compound; system; functional; remark; result
Sc_Al at the 180° (21-30) domain wall in wurtzite AlN; IDB* inversion boundary, one kink per 2½ unit cells, kink-migration step, biaxial strain of +2% ⊥ P, defect charge q = 0, one defect per 82 Å² of boundary; LDA on r2SCAN+rVV10 geometries; not checked against measurements; "Eb to the domain wall (positive if attractive) 0.138 eV; defect energy offset between the two domains, magnitude 0.000 eV"
a-InGaZnO (In:Ga:Zn = 1:3:6); "O atom (neighbours Ga at 1.93 Å (which has 4 O), Zn at 2.00 Å (4 O), Zn at 2.00 Å (4 O), In at 2.51 Å (5 O); 2.87 Å from the defect) at an O vacancy (charge +2; the missing O was bonded to 1 In and 2 Zn; nearest metals In at 2.3 Å, Zn at 2.6 Å, Zn at 2.9 Å, Zn at 2.9 Å and Zn at 3.1 Å)"; r2SCAN with a full core hole; "such values missed their lab check; a learned potential made the glass"; "chemical shift of the O K absorption edge onset vs. the same atom with the defect absent -0.59 eV; O K-edge XANES centroid shift (same atom, with defect minus without) -0.12 eV"
gas-phase fragmentation of the RhH(CO)2⁻ anion to Rh(CO)2⁻ and atomic hydrogen; -; ωB97M-V//ωB97X-D3(BJ); "not checked against measurements; unsure, as CCSD(T) disagrees"; D(0 K) 2.19 eV
bare rutile SnO2(110); ordered monolayer of the thiol C8H18S (R-SH → RS* + H*, R = octyl, H* on a surface anion); r2SCAN+rVV10 on rev-vdW-DF2 geometries; "not checked against measurements; sensitive to the slab's thickness; a small difference, which magnifies errors"; reaction energy per additional molecule as coverage goes from 2.33 to 3.11 nm⁻² (negative if favourable) -2.1 eV
reaction [Al(H2O)6]³⁺ + C3H6NO2⁻ ⇌ [Al(C3H7NO2)(OH)(H2O)4]²⁺ + H2O in aqueous solution; ligand, in any protonation state: L-alaninate; LC-ωPBE-D3(BJ)/SMD//B3LYP-D4 with no outer waters; "the same calculation in ωB97M-V/SMD missed its lab check; the method's mean absolute error on like measurements is 8.8 log units"; log10 K_assoc at T = 25 °C 20.1
methylated amorphous SiO2 (a model of SiOCH), with 2.8 Si-CH3 and 1.4 OH per nm²; reaction O-H* + TiCl4 → O-TiCl3* + HCl, 1.45 nm² cell; rev-vdW-DF2//r2SCAN+rVV10; "not checked against measurements; one patch of a glass that a learned potential made; the slab may have a lower form"; "reaction energy to the adsorbed products, relative to the separated reactants -0.49 eV; overall reaction energy, separated reactants to separated products -0.18 eV; desorption energy of the gaseous by-product 0.31 eV"
ReO3Me adsorbed on hydroxylated α-Al2O3(0001), with 15.3 bridging OH per nm²; adsorbed as the whole molecule, 0.73 per square nanometre; HSE06-D3//r2SCAN+rVV10; not checked against measurements; adsorbate binding energy Eb (more negative = stronger binding) -1.07 eV
O vacancy near the interface of m-HfO2(001) on a-SiO2; site 3.4 Å inside monoclinic HfO2, counted from interface 1, coordinated to 3 Hf; HSE06; "one site in one model; the defect moves or rebonds away from this site; this method missed its lab check; includes rebonding"; mass-weighted displacement ΔQ between charge states +2 and 0 12.4 amu^½ Å